r2SCAN meta-GGA gives Al5InGa2P2As6 (Pm) (remark: doubtful: it includes the strain energy of another functional's geometry) an energy of mixing from In3GaPAs3 and Al3GaPAs3 in the Pm structure of 3.865 meV/atom. HSE06 hybrid DFT gives Al3In3Ga2P2As6 (Pm) (remark: doubtful: it includes the strain energy of another functional's geometry) an energy of mixing from In3GaPAs3 and Al3GaPAs3 in the Pm structure of 8.181 meV/atom. DFT (PBEsol) gives AlIn2GaPAs3 (Pm) an energy of mixing from In3GaPAs3 and Al3GaPAs3 in the Pm structure of 5.278 meV/atom.